Calculated properties

Within r2SCAN, Fe$_4$ZrP$_2$ in P4$_2$/mnm is found to have a mean Zr Bader volume of 13.3 Å3, a mean Fe Bader volume of 11.0 Å3 and a mean P Bader volume of 16.3 Å3.

InK$_3$Si$_2$O$_7$ in P6$_3$/mmc was studied in r2SCAN, where its calculated band gap E$_g$ equals 3.9 eV.

Within r²SCAN+rVV10, SnCs$_3$Ge$_2$Br$_9$ in P-3m1 is found to have a ΔE$_f$ of -1.3 eV per atom.

Ni$_5$SiB in P4/mmm was studied in r2SCAN, where its magnetic moment equals 0.1 μB per atom.

Within r²SCAN shifted to the HSE06 gap, CaGeS$_3$O$_{12}$ in R3c is found to have a direct absorption edge (α = 1 μm⁻¹) of 5.37 eV, a calculated E$_{onset}$ − E$_g$ of 0.68 eV, a direct absorption edge (α = 10 μm⁻¹) of 7.28 eV, an absorption coefficient at 589 nm from direct transitions of 0.00 per μm and an ideal solar conversion efficiency of a 0.5 micron thick PV cell without phonon-assisted absorption of 0.0 %.

Within r2SCAN, Ta$_2$BaF$_{12}$ in P1 is found to have an incompressibility of 20 GPa.

Within r2SCAN, UAuGe in P63/mmc is found to have an absolute value of the spin moment μ$_S$ at the U site (SOC included) of 2.37 Bohr magnetons.

Within r²SCAN+rVV10, K3Ho3ZrS8 in R-3m (remark: 4f levels left out) is found to have a hull distance of 0.0 meV atom⁻¹ and a ρ of 4.06 g cm⁻³.

Cs$_2$CuC$_2$O$_6$ in Fdd2 was studied in r2SCAN, where its m$_e$* along b equals 4.1 m_e and its electron mass parallel to the c-axis equals 23 m_e.

C$_{10}$H$_8$N$_2$O$_6$V$_2$Zn in P-1 was studied in r²SCAN+rVV10, where its calculated band gap E$_g$ equals 2.7 eV.

Tl2PbGeBr6 in P21/c was studied in r²SCAN+rVV10, where its magnitude of the Ge quadrupole coupling constant equals 1.73 MHz and its highest Ge NQR frequency equals 0.275 MHz.

CrGaCuSe$_4$ in P4$_1$22 was studied in r2SCAN, where its mean Cu Bader volume equals 15.0 Å3, its mean Ga Bader volume equals 12.0 Å3, its mean Cr Bader volume equals 10.6 Å3 and its mean Se Bader volume equals 26.6 Å3.

Within r²SCAN+U, PbCoSe$_2$O$_6$ in Pna2$_1$ is found to have a CBM effective mass of 4.10 m_e.

Within r²SCAN+rVV10, Cr$_2$MnK$_2$Se$_6$ in C2/m is found to have a ΔE$_f$ of -1.0 eV per atom.

Within r2SCAN, In$_8$Ag$_3$La$_3$ in Immm is found to have a ħω_p of 2.33 eV, an rms electron group velocity at E$_F$ of 4.96 ×10⁵ m/s, a ρ$_0$ × λ of 48.1 ×10⁻¹⁶ Ω m², a lowest Drude plasma frequency of 1.91 eV, a largest intraband plasma frequency of 2.70 eV and a resistivity × MFP along the best axis of 36.9 ×10⁻¹⁶ Ω m².

Within r2SCAN, SnRh$_3$CaSi in P-6m2 is found to have a spectral width of the hyperbolic regime of 0.00 eV and an interband ε$_2$ averaged over 800–2500 nm of 30.